Simulation summary

1. Rb₂MgCl₂Br₂ (I4/mmm, #139), V_Mg (q = 0) defect, 35-atom host supercell, chemical potentials taken from the elemental phases: PBEsol+D3 (remark: doubtful: it includes the strain energy of another functional's geometry) formation enthalpy 7.10 eV
2. InAl₅P₄Sb₂ (P3m1, #156), Al_Sb (q = 0) defect (next to 1 Al and 3 In), 48-atom host supercell, chemical potentials taken from the elemental phases: r2SCAN+SOC (remark: doubtful: it includes the strain energy of another functional's geometry) formation enthalpy 0.49 eV
3. Ti₅Al₁₁ (P4mm, #99), V_Al (q = 0) defect (site 5 of 7), 32-atom cell, Ti-rich growth conditions: r2SCAN formation enthalpy 1.98 eV
4. Si5C3 (P3m1), neutral Li interstitial, 32-atom cell, Si-rich: optB88-vdW (remark: doubtful: it includes the strain energy of another functional's geometry) formation enthalpy 0.83 eV
5. Sc2ZrCo3 (P-3m1), neutral Co-on-Zr antisite, 36-atom cell, from the pure elements: r2SCAN formation enthalpy 1.69 eV
6. Sr₃RuO₆ (R3̄, #148), V_Sr (q = 0) defect, 40-atom host supercell, chemical potentials taken from the elemental phases: AM05 (remark: doubtful: it includes the strain energy of another functional's geometry) formation enthalpy 6.72 eV
7. YbMgGe (Pnma, #62), V_Yb (q = 0) defect, 24-atom host supercell, chemical potentials taken from the elemental phases: r2SCAN (remark: doubtful) formation enthalpy 2.17 eV
8. Pb6S2Se3Te (P-1), neutral S vacancy, 36-atom cell, from the pure elements: SevenNet-l3i5 (machine-learned potential) formation enthalpy 1.71 eV
9. Sc₅ZrSb₆ (C2/m, #12), V_Sc (q = 0) defect (site 3 of 3), 48-atom host supercell, chemical potentials taken from the elemental phases: HSE06 (remark: doubtful: it includes the strain energy of another functional's geometry) formation enthalpy 2.97 eV
10. hexagonal Ge₂Bi₂Te₅, Liᵢ (q = 0) defect, 36-atom host supercell, chemical potentials taken from the elemental phases: MS2 (remark: doubtful: it includes the strain energy of another functional's geometry) formation enthalpy -1.13 eV
11. CaMg₂Pt₉ (R3̄m, #166), V_Mg (q = 0) defect, 36-atom host supercell, chemical potentials taken from the elemental phases: PBEsol (remark: doubtful: it relaxed to a cell whose proportions differ from the given one's by over 8%) formation enthalpy 2.71 eV
12. Ag4Zn2Al (Cmmm), neutral Al vacancy, 28-atom cell, from the pure elements: PBEsol formation enthalpy 1.35 eV
13. RhAuCuZn (F4̄3m, #216), V_Rh (q = 0) defect, 32-atom host supercell, chemical potentials taken from the elemental phases: r2SCAN+D3(BJ) formation enthalpy 1.01 eV
14. ordered Cd₀.₂₅Hg₀.₅Zn₀.₂₅Te (P4̄2m, #111), Zn_Hg (q = 0) defect, 32-atom host supercell, chemical potentials taken from the elemental phases: r2SCAN formation enthalpy -0.68 eV
15. Mg6In2N (Fm-3m), neutral In vacancy, 72-atom cell, from the pure elements: HSE06 (remark: doubtful: it includes the strain energy of another functional's geometry) formation enthalpy 0.65 eV
16. HfNi2As2 (P-3m1), neutral Hf-on-Ni antisite, 30-atom cell, from the pure elements: HSE06 (remark: doubtful: it includes the strain energy of another functional's geometry) formation enthalpy -0.12 eV
17. ordered W₀.₇₅Mo₀.₂₅Se₀.₇₅Te₁.₂₅ (Cm, #8), V_Te (q = 0) defect (site 2 of 5), 24-atom host supercell, chemical potentials taken from the elemental phases: rVV10 formation enthalpy 2.45 eV
18. PtAu₇ (Fm3̄m, #225), Au_Pt (q = 0) defect, 32-atom cell, Au-rich growth conditions: HSE06 (remark: doubtful: it includes the strain energy of another functional's geometry) formation enthalpy -0.03 eV
19. HfZrTiN₃ (P2/m, #10), Zr_Ti (q = 0) defect (site 2 of 2), 24-atom host supercell, chemical potentials taken from the elemental phases: PBEsol formation enthalpy -0.03 eV
20. Ca4CuGa (I422), neutral O interstitial, 24-atom cell, from the pure elements: r2SCAN formation enthalpy -5.40 eV
21. Y₆Sb₅Se (C2/m, #12), V_Y (q = 0) defect (site 2 of 2), 36-atom host supercell, chemical potentials taken from the elemental phases: r2SCAN (remark: doubtful) formation enthalpy 3.72 eV
22. Sc₅Sn₂Sb (I4/mcm, #140), Sb_Sc (q = 0) defect (14-fold site), 32-atom host supercell, chemical potentials taken from the elemental phases: PBEsol formation enthalpy 1.72 eV
23. ordered In₀.₅Ga₀.₅S₀.₇₅Se₀.₂₅ (R3m, #160), Oᵢ (q = 0) defect, 32-atom host supercell, chemical potentials taken from the elemental phases: r2SCAN+D4 formation enthalpy -0.12 eV
24. MgAg6Al (P4/mmm), neutral Ag-on-Al antisite, 32-atom cell, from the pure elements: PBEsol formation enthalpy 0.38 eV